Crystal, Symmetry, Case, Theory, Remark, Result
TiRhAl2, No. 187, on the lattice of TiAgAl2, PET-OMAD-S (machine-learned potential), without LO-TO splitting, highest optical phonon frequency at Γ 287 1/cm
EuRhGa, No. 129, -, r²SCAN, -, incompressibility 54 GPa